First-principles data

Formula; Symmetry; Theory; Remark; E_form [eV per atom]
cubic PdSe; F-43m, #216; SCAN; doubtful: it includes the strain energy of another functional's geometry; -0.11
Y2ZrSiO7; Cm; r²SCAN+rVV10; -; -3.62